Calculated properties

r2SCAN+SOC predicts that the (001) surface of LaZr8 [I4/mmm] (6.8 Å film) has a surface energy σ of 1.4 J/m².
DFT (LDA) gives a (110) slab of Ru4RhPt3 [P4mm] (5.7 Å thick layer) (remark: doubtful: it includes the strain energy of another functional's geometry) a surface energy σ of 3.3 J/m².
r2SCAN+D3(BJ) predicts that a (11-20) slab of Nb4ZnSnC2 [P-6m2] (6.3 Å thick layer) has a surface energy σ of 2.5 J/m².
DFT (r2SCAN) gives a (100) slab of CaMgBi [I4/mmm] (9.0 Å thick layer) a surface energy σ of 0.8 J/m².
hybrid DFT (HSE06) predicts that a (11-20) slab of ScZrSnC [P-6m2] (6.7 Å thick layer) (remark: doubtful: it includes the strain energy of another functional's geometry) has a surface energy σ of 1.9 J/m².
DFT (PBEsol) predicts that the (100) surface of HfAuAg [P4/nmm] (8.6 Å film) has a surface energy σ of 1.8 J/m².
DFT (r2SCAN) predicts that a (110) slab of MnP-type PdGe [Pnma] (6.1 Å thick layer) has a surface energy σ of 1.3 J/m².
SevenNet-0 (machine-learned potential) predicts that a (11-20) slab of BaSc2S3 [P-3m1] (7.6 Å thick layer) has a surface energy σ of 0.5 J/m².
MACE-MPA-0 (machine-learned potential) predicts that a (100) slab of BaPdInSn2 [I4mm] (4.8 Å thick layer) has a surface energy σ of 0.5 J/m².
EAM (force field) predicts that a (100) slab of Ta3Mo [I4/mmm] (11.5 Å thick layer) has a surface energy σ of 2.1 J/m².
SevenNet-l3i5 (machine-learned potential) predicts that a (11-20) slab of MgHg2ZnS4 [R3m] (8.0 Å thick layer) has a surface energy σ of 0.3 J/m².
PET-OMat-S (machine-learned potential) predicts that the (10-10) surface of YNiSn [P-62m] (18.7 Å film) has a surface energy σ of 1.2 J/m².
PBEsol+SOC predicts that a (11-20) slab of Co3Al [P-6m2] (3.8 Å thick layer) has a surface energy σ of 2.5 J/m².
MEAM (force field) predicts that the (11-20) surface of Mn2Fe5Co [P3m1] (6.1 Å film) has a surface energy σ of 2.1 J/m².
BEEF-vdW predicts that the (100) surface of MgMnSi [P4/nmm] (9.5 Å film) (remark: doubtful: it includes the strain energy of another functional's geometry) has a surface energy σ of 1.6 J/m².
DFT (PBEsol) predicts that the (11-20) surface of ScAgSn [P-6m2] (9.3 Å film) has a surface energy σ of 1.2 J/m².